DFT results

[RPBE] supported cluster of 4 palladium atoms on bare β-Mo2N(001), best structure from the search, no reaction with the substrate (remark: the same calculation in r2SCAN+rVV10 missed its lab check): E_b = [n E_adatom/slab − E_cluster/slab − (n − 1) E_slab]/n = -0.13 eV, single-atom removal energy, referenced to an isolated adatom on the surface = 0.24 eV, E_b = (E_slab + n E_atom − E_cluster/slab)/n = 3.21 eV
[rev-vdW-DF2] a 5-atom Ru cluster on α-cristobalite SiO2(101) with 4.9 Si-CH3 per nm², lowest form found, unreacted with the surface (remark: the same calculation in r2SCAN+rVV10 missed its lab check; rests on an intact structure that is metastable against reacting with the surface): E_b = [n E_adatom/slab − E_cluster/slab − (n − 1) E_slab]/n = 2.93 eV, single-atom removal energy, referenced to an isolated adatom on the surface = 4.27 eV, energy to split into supported clusters of 3 and 2 atoms = 6.02 eV
[GGA-PBEsol] 6-atom W nucleus on W(110) (homoepitaxy), best structure from the search, no reaction with the substrate (remark: the same calculation in r2SCAN+rVV10 missed its lab check): E_b = [n E_adatom/slab − E_cluster/slab − (n − 1) E_slab]/n = 0.62 eV, single-atom removal energy, referenced to an isolated adatom on the surface = 1.19 eV, E_f/atom, referenced to the bulk metal = 0.90 eV, E_b = (E_slab + n E_atom − E_cluster/slab)/n = 8.25 eV, energy to split into supported clusters of 4 and 2 atoms = 1.36 eV, energy to split into supported clusters of 3 and 3 atoms = 1.94 eV
[RPBE] Pt_6 on TiN(111) with the next N plane completely substituted by NH groups, best structure from the search, no reaction with the substrate (remark: the same calculation in r2SCAN+rVV10 missed its lab check; a lower flat form between the capping groups may have been missed; a larger cell may hold a lower, longer shape; rests on an intact structure that is metastable against reacting with the surface; an idealized termination): E_b = [n E_adatom/slab − E_cluster/slab − (n − 1) E_slab]/n = 1.68 eV, single-atom removal energy, referenced to an isolated adatom on the surface = 2.23 eV, energy to split into supported clusters of 4 and 2 atoms = 3.26 eV, energy to split into supported clusters of 3 and 3 atoms = 2.17 eV
[r2SCAN+rVV10] 5-atom Ag nucleus on a Ta(110) substrate, best structure from the search, no reaction with the substrate (remark: this method missed its lab check): E_b = [n E_adatom/slab − E_cluster/slab − (n − 1) E_slab]/n = 0.03 eV, single-atom removal energy, referenced to an isolated adatom on the surface = 0.04 eV, E_f/atom, referenced to the bulk metal = -0.31 eV, E_b = (E_slab + n E_atom − E_cluster/slab)/n = 3.49 eV, energy to split into supported clusters of 3 and 2 atoms = 0.08 eV
[GGA-PBEsol] adsorbed titanium cluster of 3 atoms on single-layer WSe2, best structure from the search, no reaction with the substrate (remark: the same calculation in r2SCAN+rVV10 missed its lab check; rests on an intact structure that is metastable against reacting with the surface): E_b = [n E_adatom/slab − E_cluster/slab − (n − 1) E_slab]/n = 1.61 eV, single-atom removal energy, referenced to an isolated adatom on the surface = 3.38 eV, E_f/atom, referenced to the bulk metal = 2.11 eV, E_b = (E_slab + n E_atom − E_cluster/slab)/n = 3.71 eV
[GGA-PBEsol] adsorbed ruthenium cluster of 6 atoms on single-layer WS2, best structure from the search, no reaction with the substrate (remark: the same calculation in r2SCAN+rVV10 missed its lab check; its magnetic state differs between methods): E_b = [n E_adatom/slab − E_cluster/slab − (n − 1) E_slab]/n = 1.58 eV, single-atom removal energy, referenced to an isolated adatom on the surface = 2.16 eV, E_f/atom, referenced to the bulk metal = 2.73 eV, E_b = (E_slab + n E_atom − E_cluster/slab)/n = 5.04 eV, energy to split into supported clusters of 3 and 3 atoms = 2.74 eV
[r2SCAN+rVV10] adsorbed rhodium cluster of 5 atoms on the clean W-terminated WC(0001) surface, best structure from the search, no reaction with the substrate (remark: this method missed its lab check; a larger cell may hold a lower, longer shape): E_b = [n E_adatom/slab − E_cluster/slab − (n − 1) E_slab]/n = 0.26 eV, single-atom removal energy, referenced to an isolated adatom on the surface = 0.33 eV, E_f/atom, referenced to the bulk metal = -0.35 eV, E_b = (E_slab + n E_atom − E_cluster/slab)/n = 6.14 eV, energy to split into supported clusters of 3 and 2 atoms = 0.60 eV
[r2SCAN+rVV10] a 3-atom Zn cluster on bare α-Al2O3(0001), lowest form found, unreacted with the surface (remark: this method missed its lab check; the flat form isn't level): E_b = [n E_adatom/slab − E_cluster/slab − (n − 1) E_slab]/n = 0.37 eV, E_f/atom, referenced to the bulk metal = 0.94 eV, E_b = (E_slab + n E_atom − E_cluster/slab)/n = 0.75 eV
[r2SCAN+rVV10] 2-atom Co nucleus on a Cu(100) substrate, best structure from the search, no reaction with the substrate (remark: this method missed its lab check): E_b = [n E_adatom/slab − E_cluster/slab − (n − 1) E_slab]/n = 0.22 eV, single-atom removal energy, referenced to an isolated adatom on the surface = 0.43 eV, E_b = (E_slab + n E_atom − E_cluster/slab)/n = 3.62 eV
[r2SCAN+rVV10] Ni_5/1T-HfS2 (monolayer), best structure from the search, no reaction with the substrate (remark: this method missed its lab check; rests on an intact structure that is metastable against reacting with the surface): E_b = [n E_adatom/slab − E_cluster/slab − (n − 1) E_slab]/n = -0.37 eV, single-atom removal energy, referenced to an isolated adatom on the surface = -0.42 eV, E_f/atom, referenced to the bulk metal = 1.00 eV, E_b = (E_slab + n E_atom − E_cluster/slab)/n = 3.85 eV, energy to split into supported clusters of 3 and 2 atoms = -0.07 eV
[r2SCAN+rVV10] a 2-atom Fe cluster on Ru(0001), lowest form found, unreacted with the surface (remark: this method missed its lab check; its magnetic state differs between methods): E_b = [n E_adatom/slab − E_cluster/slab − (n − 1) E_slab]/n = 0.03 eV, single-atom removal energy, referenced to an isolated adatom on the surface = 0.06 eV, E_f/atom, referenced to the bulk metal = 0.49 eV, E_b = (E_slab + n E_atom − E_cluster/slab)/n = 4.40 eV
[r2SCAN+rVV10] titanium cluster (n = 6) on a bare ZrN(100) substrate, best structure from the search, no reaction with the substrate (remark: this method missed its lab check; its magnetic state differs between methods): E_b = [n E_adatom/slab − E_cluster/slab − (n − 1) E_slab]/n = 1.07 eV, single-atom removal energy, referenced to an isolated adatom on the surface = 1.63 eV, E_f/atom, referenced to the bulk metal = 0.65 eV, E_b = (E_slab + n E_atom − E_cluster/slab)/n = 4.23 eV, energy to split into supported clusters of 4 and 2 atoms = 1.49 eV, energy to split into supported clusters of 3 and 3 atoms = 2.40 eV
[r2SCAN+rVV10] palladium cluster (n = 6) on a bare AlN(10-10) substrate, best structure from the search, no reaction with the substrate (remark: this method missed its lab check; a larger cell may hold a lower, longer shape): E_b = [n E_adatom/slab − E_cluster/slab − (n − 1) E_slab]/n = 0.57 eV, single-atom removal energy, referenced to an isolated adatom on the surface = 0.84 eV, E_b = (E_slab + n E_atom − E_cluster/slab)/n = 3.62 eV, energy to split into supported clusters of 4 and 2 atoms = 1.42 eV, energy to split into supported clusters of 3 and 3 atoms = 1.58 eV
[r2SCAN+rVV10] 3-atom Bi cluster on a single sheet of h-BN, best structure from the search, no reaction with the substrate (remark: this method missed its lab check): E_b = [n E_adatom/slab − E_cluster/slab − (n − 1) E_slab]/n = 1.45 eV, single-atom removal energy, referenced to an isolated adatom on the surface = 2.13 eV, E_b = (E_slab + n E_atom − E_cluster/slab)/n = 1.63 eV
[HSE06+D3(BJ)//r2SCAN+rVV10] cluster of 2 Ir atoms on the 2×1-reconstructed Ge(100) surface with one H adsorbed on each dimer atom, minimum-energy geometry found, adsorbate–surface reaction allowed (remark: the same calculation in r2SCAN+rVV10 missed its lab check; may include a change of the surface itself; it reacts with the surface, and a lower structure may well be missing): E_b = [n E_adatom/slab − E_cluster/slab − (n − 1) E_slab]/n = 1.03 eV, E_b = (E_slab + n E_atom − E_cluster/slab)/n = 5.78 eV
[GGA-PBEsol] a 6-atom Cu cluster on Ag(111), lowest form found, unreacted with the surface (remark: the same calculation in r2SCAN+rVV10 missed its lab check): E_b = [n E_adatom/slab − E_cluster/slab − (n − 1) E_slab]/n = 0.49 eV, single-atom removal energy, referenced to an isolated adatom on the surface = 0.68 eV, E_f/atom, referenced to the bulk metal = 0.84 eV, E_b = (E_slab + n E_atom − E_cluster/slab)/n = 3.24 eV, energy to split into supported clusters of 4 and 2 atoms = 1.09 eV, energy to split into supported clusters of 3 and 3 atoms = 1.22 eV
[rev-vdW-DF2] silver cluster (n = 4) on a bare GaN(10-10) substrate, best structure from the search, no reaction with the substrate (remark: the same calculation in r2SCAN+rVV10 missed its lab check): E_b = [n E_adatom/slab − E_cluster/slab − (n − 1) E_slab]/n = 0.61 eV, single-atom removal energy, referenced to an isolated adatom on the surface = 0.84 eV, E_f/atom, referenced to the bulk metal = 0.70 eV, E_b = (E_slab + n E_atom − E_cluster/slab)/n = 2.07 eV, energy to split into supported clusters of 2 and 2 atoms = 0.40 eV
[RPBE] 6-atom Ru nucleus on a Rh(111) substrate, best structure from the search, no reaction with the substrate (remark: the same calculation in r2SCAN+rVV10 missed its lab check): E_b = [n E_adatom/slab − E_cluster/slab − (n − 1) E_slab]/n = 0.89 eV, single-atom removal energy, referenced to an isolated adatom on the surface = 1.36 eV, E_f/atom, referenced to the bulk metal = 1.10 eV, E_b = (E_slab + n E_atom − E_cluster/slab)/n = 4.87 eV, energy to split into supported clusters of 4 and 2 atoms = 1.55 eV, energy to split into supported clusters of 3 and 3 atoms = 1.74 eV
[RPBE] a 3-atom W cluster on bare CoSi2(111), ending in a Si-Co-Si trilayer, lowest form found, unreacted with the surface (remark: the same calculation in r2SCAN+rVV10 missed its lab check; rests on an intact structure that is metastable against reacting with the surface): E_b = [n E_adatom/slab − E_cluster/slab − (n − 1) E_slab]/n = -0.73 eV, E_f/atom, referenced to the bulk metal = 1.52 eV, E_b = (E_slab + n E_atom − E_cluster/slab)/n = 6.14 eV
[GGA-PBEsol] a 3-atom Rh cluster on monolayer MoSe2, lowest form found, unreacted with the surface (remark: the same calculation in r2SCAN+rVV10 missed its lab check; rests on an intact structure that is metastable against reacting with the surface): E_b = [n E_adatom/slab − E_cluster/slab − (n − 1) E_slab]/n = 0.50 eV, single-atom removal energy, referenced to an isolated adatom on the surface = 0.90 eV, E_f/atom, referenced to the bulk metal = 2.64 eV, E_b = (E_slab + n E_atom − E_cluster/slab)/n = 4.04 eV
[HSE06+D3(BJ)//r2SCAN+rVV10] titanium cluster (n = 6) on a bare MgO(100) substrate, best structure from the search, no reaction with the substrate (remark: the same calculation in r2SCAN+rVV10 missed its lab check): E_b = [n E_adatom/slab − E_cluster/slab − (n − 1) E_slab]/n = 1.10 eV, E_b = (E_slab + n E_atom − E_cluster/slab)/n = 2.87 eV, energy to split into supported clusters of 4 and 2 atoms = 2.08 eV
[r2SCAN+rVV10] a 5-atom Rh cluster on Si(111), with one CH3 on each top Si atom, lowest form found, unreacted with the surface (remark: this method missed its lab check; may include a change of the surface itself; an atom lies within the surface; includes the cost of raising sunken adatoms to the surface): E_b = [n E_adatom/slab − E_cluster/slab − (n − 1) E_slab]/n = -1.59 eV
[rev-vdW-DF2] a 2-atom Ni cluster on bare GaAs(110), lowest form found, including any reaction with the surface (remark: the same calculation in r2SCAN+rVV10 missed its lab check; an atom lies within the surface; it reacts with the surface, and a lower structure may well be missing): E_b = [n E_adatom/slab − E_cluster/slab − (n − 1) E_slab]/n = 0.02 eV, E_f/atom, referenced to the bulk metal = 0.95 eV
[r2SCAN+rVV10] rhodium cluster (n = 4) on a graphene support, best structure from the search, no reaction with the substrate (remark: this method missed its lab check): E_b = [n E_adatom/slab − E_cluster/slab − (n − 1) E_slab]/n = 1.51 eV, single-atom removal energy, referenced to an isolated adatom on the surface = 2.71 eV, E_f/atom, referenced to the bulk metal = 2.87 eV, E_b = (E_slab + n E_atom − E_cluster/slab)/n = 2.92 eV, energy to split into supported clusters of 2 and 2 atoms = 3.26 eV
[RPBE] a 3-atom Sb cluster on bare cubic TaN(100), distorted, lowest form found, unreacted with the surface (remark: the same calculation in r2SCAN+rVV10 missed its lab check; a soft, vacancy-free slab, unlike the real crystal): E_b = [n E_adatom/slab − E_cluster/slab − (n − 1) E_slab]/n = 0.53 eV, single-atom removal energy, referenced to an isolated adatom on the surface = 0.61 eV, E_b = (E_slab + n E_atom − E_cluster/slab)/n = 2.73 eV
[r2SCAN+rVV10] cobalt cluster (n = 3) on a bare InP(110) substrate, minimum-energy geometry found, adsorbate–surface reaction allowed (remark: this method missed its lab check; an atom lies within the surface; it reacts with the surface, and a lower structure may well be missing): E_b = [n E_adatom/slab − E_cluster/slab − (n − 1) E_slab]/n = 0.87 eV, E_b = (E_slab + n E_atom − E_cluster/slab)/n = 3.82 eV
[RPBE] 2-atom In nucleus on a Co(0001) substrate, best structure from the search, no reaction with the substrate (remark: the same calculation in r2SCAN+rVV10 missed its lab check): E_b = [n E_adatom/slab − E_cluster/slab − (n − 1) E_slab]/n = 0.01 eV, single-atom removal energy, referenced to an isolated adatom on the surface = 0.03 eV, E_b = (E_slab + n E_atom − E_cluster/slab)/n = 2.43 eV
[GGA-PBEsol] a 6-atom Ag cluster on bare β-Si3N4(0001), lowest form found, unreacted with the surface (remark: the same calculation in r2SCAN+rVV10 missed its lab check; the surface is metastable, as it has a lower form): E_b = [n E_adatom/slab − E_cluster/slab − (n − 1) E_slab]/n = 0.30 eV, single-atom removal energy, referenced to an isolated adatom on the surface = 0.41 eV, E_f/atom, referenced to the bulk metal = 0.36 eV, E_b = (E_slab + n E_atom − E_cluster/slab)/n = 2.73 eV, energy to split into supported clusters of 4 and 2 atoms = 0.65 eV, energy to split into supported clusters of 3 and 3 atoms = 0.84 eV
[GGA-PBEsol] 5-atom Cu nucleus on a Mo(110) substrate, best structure from the search, no reaction with the substrate (remark: the same calculation in r2SCAN+rVV10 missed its lab check): E_b = [n E_adatom/slab − E_cluster/slab − (n − 1) E_slab]/n = 0.29 eV, single-atom removal energy, referenced to an isolated adatom on the surface = 0.40 eV, E_f/atom, referenced to the bulk metal = 0.04 eV, E_b = (E_slab + n E_atom − E_cluster/slab)/n = 4.03 eV, energy to split into supported clusters of 3 and 2 atoms = 0.58 eV
[r2SCAN+rVV10] Co_6/1T-PtSe2 (monolayer), best structure from the search, no reaction with the substrate (remark: this method missed its lab check; a larger cell may hold a lower, longer shape; rests on an intact structure that is metastable against reacting with the surface): E_b = [n E_adatom/slab − E_cluster/slab − (n − 1) E_slab]/n = 0.67 eV, single-atom removal energy, referenced to an isolated adatom on the surface = 1.30 eV, E_b = (E_slab + n E_atom − E_cluster/slab)/n = 3.03 eV, energy to split into supported clusters of 4 and 2 atoms = 1.92 eV, energy to split into supported clusters of 3 and 3 atoms = 1.74 eV
[RPBE] 2-atom Au nucleus on a Pt(111) substrate, best structure from the search, no reaction with the substrate (remark: the same calculation in r2SCAN+rVV10 missed its lab check): E_b = [n E_adatom/slab − E_cluster/slab − (n − 1) E_slab]/n = 0.03 eV, single-atom removal energy, referenced to an isolated adatom on the surface = 0.06 eV, E_f/atom, referenced to the bulk metal = 0.11 eV, E_b = (E_slab + n E_atom − E_cluster/slab)/n = 2.34 eV